## Ca5Y4Os3O18 (Pc)
DFT-r2SCAN results
mass density: 6.11 g/cm^3
atomization energy per atom: 6.20 eV atom⁻¹

## ZrTa2 (I4/mmm)
DFT-r2SCAN results
mass density: 12.69 g/cm^3
signed distance to the hull of all other phases (positive above): 71 meV per atom
atomization energy per atom: 7.14 eV atom⁻¹
Fermi-level density of states: 1.31 per eV per atom

## WMo2C3 (P-62m)
DFT-r2SCAN results
mass density: 10.99 g/cm^3
signed distance to the hull of all other phases (positive above): 1 meV per atom
atomization energy per atom: 7.18 eV atom⁻¹
Fermi-level density of states: 0.18 per eV per atom

## TlLuZnS3 (Cmcm)
DFT-r2SCAN results
mass density: 6.25 g/cm^3
signed distance to the hull of all other phases (positive above): 45 meV per atom
atomization energy per atom: 4.20 eV atom⁻¹

## Mo2GaB2 (Pmmn)
DFT-r2SCAN results
mass density: 8.50 g/cm^3
signed distance to the hull of all other phases (positive above): 33 meV per atom
atomization energy per atom: 5.69 eV atom⁻¹
Fermi-level density of states: 0.22 per eV per atom

## Cs2TeSe4 (C2/m)
r²SCAN+rVV10 results
mass density: 4.79 g/cm^3
signed distance to the hull of all other phases (positive above): -15 meV per atom
atomization energy per atom: 2.90 eV atom⁻¹

## Cu9O2 (Immm)
DFT-r2SCAN results
mass density: 7.84 g/cm^3
signed distance to the hull of all other phases (positive above): 120 meV per atom
atomization energy per atom: 3.86 eV atom⁻¹
Fermi-level density of states: 0.24 per eV per atom

## Lu2TeS2 (R-3m)
rev-vdW-DF2 results
mass density: 6.69 g/cm^3
signed distance to the hull of all other phases (positive above): 89 meV per atom

## ScHfCo2Si2 (Pmn2_1)
DFT-r2SCAN results
mass density: 7.60 g/cm^3
signed distance to the hull of all other phases (positive above): -3 meV per atom
atomization energy per atom: 5.66 eV atom⁻¹
Fermi-level density of states: 0.22 per eV per atom

## Sb4(AsN2)(N3)11 (P1)
r²SCAN+rVV10 results
mass density: 2.99 g/cm^3
signed distance to the hull of all other phases (positive above): 630 meV per atom
atomization energy per atom: 3.95 eV atom⁻¹

## TlSbSe2 (C2/m)
r²SCAN+rVV10 results
mass density: 7.19 g/cm^3
signed distance to the hull of all other phases (positive above): -19 meV per atom
atomization energy per atom: 3.02 eV atom⁻¹

## Nd5NSe4 (C2/m)
DFT-r2SCAN results
mass density: 7.06 g/cm^3
signed distance to the hull of all other phases (positive above): 33 meV per atom
Fermi-level density of states: 0.34 per eV per atom

## Cs3Na2Ti8O18 (Pm)
DFT-r2SCAN results
mass density: 4.14 g/cm^3
signed distance to the hull of all other phases (positive above): 48 meV per atom
atomization energy per atom: 5.97 eV atom⁻¹
Fermi-level density of states: 0.22 per eV per atom

## Cr4ZrN5 (C2/m)
DFT-r2SCAN results
mass density: 6.36 g/cm^3
signed distance to the hull of all other phases (positive above): 54 meV per atom
atomization energy per atom: 5.38 eV atom⁻¹
Fermi-level density of states: 0.22 per eV per atom

## Tc3Pd4 (P63/m)
DFT-r2SCAN results
mass density: 11.76 g/cm^3
atomization energy per atom: 5.12 eV atom⁻¹
Fermi-level density of states: 0.55 per eV per atom

## BiCu2O4 (I4_1/a)
r²SCAN+U+rVV10 results
mass density: 8.27 g/cm^3
signed distance to the hull of all other phases (positive above): 13 meV per atom

## ordered Ba0.25Sr0.75Cu3O4 (Immm)
DFT-HSE06 results
mass density: 5.32 g/cm^3
signed distance to the hull of all other phases (positive above): 4 meV per atom

## NaMoN2 (P6_3/mmc)
DFT-r2SCAN results
mass density: 5.58 g/cm^3
signed distance to the hull of all other phases (positive above): 56 meV per atom
atomization energy per atom: 4.55 eV atom⁻¹
Fermi-level density of states: 0.49 per eV per atom

## Ag2SiS3 (C2/m)
r²SCAN+rVV10 results
mass density: 4.39 g/cm^3
signed distance to the hull of all other phases (positive above): 57 meV per atom
atomization energy per atom: 3.80 eV atom⁻¹
measured: Ag2SiS3 (monoclinic, P21/c): density 4.3988 g/cm³ (calculated from X-ray cell)

## Na2Ca11Mg21Pt2O36 (Cm)
PBE0 results
mass density: 4.16 g/cm^3
signed distance to the hull of all other phases (positive above): 109 meV per atom

## ScHf2PtGeSi (Cmcm)
DFT-r2SCAN results
mass density: 10.45 g/cm^3
signed distance to the hull of all other phases (positive above): 67 meV per atom
atomization energy per atom: 6.11 eV atom⁻¹
Fermi-level density of states: 0.59 per eV per atom

## WMn2Be (Fm-3m)
DFT-PBEsol results
mass density: 11.03 g/cm^3
signed distance to the hull of all other phases (positive above): 164 meV per atom
Fermi-level density of states: 0.66 per eV per atom

## Zr28Ti8TlIn7Pb6C20Bi6Te (Cm)
DFT-r2SCAN results
mass density: 7.76 g/cm^3
signed distance to the hull of all other phases (positive above): 55 meV per atom
atomization energy per atom: 5.95 eV atom⁻¹
Fermi-level density of states: 0.27 per eV per atom

## Na2ThP2 (P-3m1)
DFT-r2SCAN results
mass density: 4.60 g/cm^3
atomization energy per atom: 4.02 eV atom⁻¹